{"compound": "amorphous Si65Al18Ti11Zr6 oxide", "method": "r²SCAN with HSE06's shift", "remark": "a learned potential made the glass", "calculated E_Tauc [eV]": 4.61, "n(633 nm)": 1.594}
{"compound": "a-SiBCaOxNy (Si:B:Ca = 54:25:21, O:N = 89:11)", "method": "r²SCAN with HSE06's shift", "remark": "a learned potential made the glass", "calculated E_Tauc [eV]": 5.94, "n(633 nm)": 1.583}
{"compound": "a-Ti₀.₉₁Nb₀.₀₉O₂.₀₄₅", "method": "r²SCAN with HSE06's shift", "remark": "a learned potential made the glass", "calculated E_Tauc [eV]": 3.99, "n(633 nm)": 2.420}
{"compound": "a-Zn₀.₆₅W₀.₂Ge₀.₁₅O₁.₅₅", "method": "r²SCAN with HSE06's shift", "remark": "a learned potential made the glass", "calculated E_Tauc [eV]": 3.81, "n(633 nm)": 1.923}
{"compound": "a-Zr₀.₅Ti₀.₄₅Ba₀.₀₅O₁.₉₅", "method": "r²SCAN with HSE06's shift", "remark": "a learned potential made the glass", "calculated E_Tauc [eV]": 4.28, "n(633 nm)": 2.243}
{"compound": "a-SiMgAlBOxNy (Si:Mg:Al:B = 46:25:23:6, O:N = 70:30)", "method": "r²SCAN with HSE06's shift", "remark": "a learned potential made the glass", "calculated E_Tauc [eV]": 5.19, "n(633 nm)": 1.710}
{"compound": "a-SiAlOxNy (Si:Al = 66:34, O:N = 65:35)", "method": "r²SCAN with HSE06's shift", "remark": "a learned potential made the glass", "calculated E_Tauc [eV]": 5.42, "n(633 nm)": 1.728}
{"compound": "amorphous Si69B18Zr13 oxynitride with 58% N", "method": "r²SCAN with HSE06's shift", "remark": "a learned potential made the glass", "calculated E_Tauc [eV]": 3.62, "n(633 nm)": 1.912}
{"compound": "a-SiYMgOxNy (Si:Y:Mg = 57:30:13, O:N = 45:55)", "method": "r²SCAN with HSE06's shift", "remark": "a learned potential made the glass", "calculated E_Tauc [eV]": 4.23, "n(633 nm)": 1.983}
{"compound": "a-Ta₀.₆₈La₀.₃₂O₂.₁₈", "method": "r²SCAN with HSE06's shift", "remark": "a learned potential made the glass", "calculated E_Tauc [eV]": 4.91, "n(633 nm)": 2.056}
{"compound": "a-Al₀.₃₂La₀.₃₁Si₀.₂₅Zr₀.₁₂O₁.₆₈₅", "method": "r²SCAN with HSE06's shift", "remark": "a learned potential made the glass", "calculated E_Tauc [eV]": 5.78, "n(633 nm)": 1.823}
{"compound": "a-Si₀.₃Ga₀.₂₆Zn₀.₂₅W₀.₁₉O₁.₈₁", "method": "r²SCAN with HSE06's shift", "remark": "a learned potential made the glass", "calculated E_Tauc [eV]": 4.47, "n(633 nm)": 1.749}
{"compound": "a-SiAlYOxNy (Si:Al:Y = 50:35:15, O:N = 78:22)", "method": "r²SCAN with HSE06's shift", "remark": "a learned potential made the glass", "calculated E_Tauc [eV]": 5.23, "n(633 nm)": 1.767}
{"compound": "a-Al₀.₃₂B₀.₃₁Si₀.₂₅Zr₀.₁₂O₁.₆₈₅", "method": "r²SCAN with HSE06's shift", "remark": "a learned potential made the glass", "calculated E_Tauc [eV]": 6.01, "n(633 nm)": 1.593}
{"compound": "a-HfZrYOxNy (Hf:Zr:Y = 71:20:9, O:N = 50:50)", "method": "r²SCAN with HSE06's shift", "remark": "a learned potential made the glass", "calculated E_Tauc [eV]": 3.10, "n(633 nm)": 2.488}
{"compound": "a-Hf₀.₈₆Si₀.₁₄O₂", "method": "r²SCAN with HSE06's shift", "remark": "a learned potential made the glass", "calculated E_Tauc [eV]": 5.67, "n(633 nm)": 1.995}
{"compound": "a-Zr₀.₆₅Ti₀.₂₂Bi₀.₁₃O₁.₉₃₅", "method": "r²SCAN with HSE06's shift", "remark": "a learned potential made the glass", "calculated E_Tauc [eV]": 4.02, "n(633 nm)": 2.270}
{"compound": "a-Ge₂₀Sb₁₂Se₆₈", "method": "r²SCAN with HSE06's shift", "remark": "a learned potential made the glass; this method failed a lab check: Tauc gap, between like materials", "calculated E_Tauc [eV]": 1.57}
{"compound": "a-AlSiOxNy (Al:Si = 51:49, O:N = 57:43)", "method": "r²SCAN with HSE06's shift", "remark": "a learned potential made the glass", "calculated E_Tauc [eV]": 5.03, "n(633 nm)": 1.792}
{"compound": "amorphous Ge40Ga26Se34", "method": "r²SCAN with HSE06's shift", "remark": "a learned potential made the glass; this method failed a lab check: Tauc gap, between like materials", "calculated E_Tauc [eV]": 0.892}
{"compound": "a-Ti₀.₈₁Pb₀.₁₉O₁.₈₁", "method": "r²SCAN with HSE06's shift", "remark": "a learned potential made the glass", "calculated E_Tauc [eV]": 3.72, "n(633 nm)": 2.398}
{"compound": "a-HfAlOxNy (Hf:Al = 80:20, O:N = 50:50)", "method": "r²SCAN with HSE06's shift", "remark": "a learned potential made the glass", "calculated E_Tauc [eV]": 3.44, "n(633 nm)": 2.391}
{"compound": "a-Hf₀.₈₃Lu₀.₁₂La₀.₀₅O₁.₉₁₅", "method": "r²SCAN with HSE06's shift", "remark": "a learned potential made the glass", "calculated E_Tauc [eV]": 5.51, "n(633 nm)": 2.076}
{"compound": "amorphous Ge20Si12S38Te30", "method": "r²SCAN with HSE06's shift", "remark": "a learned potential made the glass; this method failed a lab check: Tauc gap, between like materials", "calculated E_Tauc [eV]": 0.932}